tetragonal MoFePtNi in P4mm, no. 99
functional: DFT-PBE
density of states within about 0.2 eV of the Fermi energy: 0.841 states/eV per atom
avg. Fermi velocity vF: 3.156 10⁵ m/s
near-EF spin polarization: -32.74 %
Hill-averaged shear modulus GH: 108.2 GPa
Young's modulus E in the Hill approximation: 278.1 GPa
second-order elastic constant C11: 417.9 GPa

1T-PtSe₂, 2D form, thickness of 4 layers
functional: DFT-PBE
remark: doubtful
density of states within about 0.2 eV of the Fermi energy: 0.173 states/eV per atom

orthorhombic ordered W₀.₈Mo₀.₂ in Fmmm, no. 69
functional: revPBE
density of states within about 0.2 eV of the Fermi energy: 0.466 states/eV per atom

(10-10)-oriented hexagonal VN surface in P6₃/mmc, no. 194, 9.5 Å thick layer
functional: DFT (LDA)
density of states within about 0.2 eV of the Fermi energy: 0.617 states/eV per atom

Mo4GaSe8 in F-43m, (001) surface, 5.1 Å film
functional: DFT-PBEsol
density of states within about 0.2 eV of the Fermi energy: 0.328 states/eV per atom
near-EF spin polarization: 6.78 %
max. atomic spin moment ms: 0.135 μB

Ag3Sn in Pmmn, (100) surface, 7.2 Å film
functional: DFT-PBE
density of states within about 0.2 eV of the Fermi energy: 0.296 states/eV per atom

(010)-oriented orthorhombic TiSi surface in Cmmm, no. 65, 8.3 Å thick layer
functional: r2SCAN+rVV10
density of states within about 0.2 eV of the Fermi energy: 0.752 states/eV per atom

(001)-oriented TiN surface, 12.6 Å thick layer
functional: DFT-PBE
density of states within about 0.2 eV of the Fermi energy: 0.355 states/eV per atom

(010)-oriented MnP-type PdSi surface in Pnma, no. 62, 5.2 Å thick layer
functional: DFT-PBEsol
density of states within about 0.2 eV of the Fermi energy: 0.399 states/eV per atom

(111)-oriented cubic Ag₃Zn surface in Pm-3m, no. 221, 11.5 Å thick layer
functional: vdW-DF
density of states within about 0.2 eV of the Fermi energy: 0.322 states/eV per atom

(001)-oriented orthorhombic VW₂Si₆ surface in Fmmm, no. 69, 20.4 Å thick layer
functional: WC
density of states within about 0.2 eV of the Fermi energy: 0.454 states/eV per atom

tetragonal IrCoSi₄ in P4/mmm, no. 123
functional: DFT-PBEsol
density of states within about 0.2 eV of the Fermi energy: 0.352 states/eV per atom

(11-20)-oriented rhombohedral InBNAs surface in R3m, no. 160, 5.2 Å thick layer
functional: DFT-PBEsol
density of states within about 0.2 eV of the Fermi energy: 0.126 states/eV per atom

trigonal BaSi2 in P-3m1
functional: RPBE+D3
density of states within about 0.2 eV of the Fermi energy: 0.373 states/eV per atom

CoNiSi₂, (010) slab, approximately 12 Å thick, indexed in the ordered unit cell, with Ir on the outermost Co sites
functional: DFT-PBEsol
density of states within about 0.2 eV of the Fermi energy: 0.434 states/eV per atom

Cd2SSe in R-3m, (11-20) surface, 5.9 Å film
functional: DFT-PBE
remark: doubtful
density of states within about 0.2 eV of the Fermi energy: 0.368 states/eV per atom

(100)-oriented AuCd-type MoPt surface, 4.5 Å thick layer
functional: DFT-PBE
density of states within about 0.2 eV of the Fermi energy: 1.264 states/eV per atom

(100)-oriented tetragonal BaNbMnAs₂ surface in I-4m2, no. 119, 8.0 Å thick layer
functional: DFT-PBEsol
remark: doubtful
density of states within about 0.2 eV of the Fermi energy: 0.444 states/eV per atom
near-EF spin polarization: -52.88 %

Ag, (10-10) slab, about 7 Å thick, with gold in place of the outermost silver
functional: LDA (VWN)
remark: doubtful
density of states within about 0.2 eV of the Fermi energy: 0.265 states/eV per atom

HfWN2 in P-6m2, (11-20) surface, 5.8 Å film
functional: vdW-DF-cx
density of states within about 0.2 eV of the Fermi energy: 0.667 states/eV per atom

(100)-oriented tetragonal LuNi₂B₂C surface in I4/mmm, no. 139, 3.4 Å thick layer
functional: AM05
density of states within about 0.2 eV of the Fermi energy: 0.518 states/eV per atom

rock salt InSe
functional: PW91
density of states within about 0.2 eV of the Fermi energy: 0.513 states/eV per atom
avg. Fermi velocity vF: 8.190 10⁵ m/s

(110)-oriented B2 TiCo surface, 8.4 Å thick layer
functional: vdW-DF
density of states within about 0.2 eV of the Fermi energy: 0.864 states/eV per atom
near-EF spin polarization: 7.24 %
max. atomic spin moment ms: 0.342 μB

(110)-oriented cubic Ti₂MoAl surface in Fm-3m, no. 225, 6.7 Å thick layer
functional: DFT-PBE
density of states within about 0.2 eV of the Fermi energy: 1.103 states/eV per atom

(11-20)-oriented hexagonal NbMoN₂ surface in P-6m2, no. 187, 8.8 Å thick layer
functional: PBE+D2
density of states within about 0.2 eV of the Fermi energy: 0.395 states/eV per atom

rhombohedral AlSb in R-3m, no. 166, 2D form, thickness of 2 layers
functional: DFT (LDA)
density of states within about 0.2 eV of the Fermi energy: 0.460 states/eV per atom

TiWSi4 in F222, (110) surface, 8.1 Å film
functional: DFT-PBEsol
density of states within about 0.2 eV of the Fermi energy: 0.496 states/eV per atom

(010)-oriented monoclinic Mn₂Fe₂Co surface in Cm, no. 8, 4.8 Å thick layer
functional: vdW-DF-cx
remark: doubtful
density of states within about 0.2 eV of the Fermi energy: 1.346 states/eV per atom
near-EF spin polarization: -5.45 %
max. atomic spin moment ms: 3.082 μB

(10-11)-oriented rhombohedral PtTe surface in R-3m, no. 166, 10.1 Å thick layer
functional: DFT-PBE
density of states within about 0.2 eV of the Fermi energy: 0.576 states/eV per atom

Ta3Ge4Si2 in C2
functional: DFT-PBEsol
density of states within about 0.2 eV of the Fermi energy: 0.393 states/eV per atom

YGa₂, (11-20) slab, about 13 Å thick, with silicon in place of the outermost gallium
functional: DFT-PBE
density of states within about 0.2 eV of the Fermi energy: 0.475 states/eV per atom

(010)-oriented orthorhombic TaWSi₄ surface in Cmmm, no. 65, 16.0 Å thick layer
functional: DFT-PBE
density of states within about 0.2 eV of the Fermi energy: 0.356 states/eV per atom